According to r²SCAN, V4Cr2Al3C3 (C2/c) has an elastic constant C11 of 348 GPa, an elastic constant C12 of 66.1 GPa, an elastic constant C13 of 85.7 GPa, an elastic constant C22 of 343 GPa, an elastic constant C23 of 89.9 GPa and an elastic constant C33 of 309 GPa. At the r²SCAN level, Y5ZrAs6 (C2/m) shows an elastic constant C46 of 20.5 GPa.